Computed values

## MgHg2CdSe4 (I-42m), interstitial Ag
r2SCAN+rVV10 results
ΔV on adding one Ag atom: 18.4 Å³
change in total cell magnetisation on addition of one silver atom: 0.00 μB

## BaAgP (P63/mmc)
HSE06 hybrid DFT results
computed minimum direct energy gap: 1.18 eV
computed Eg^SOC: 0.74 eV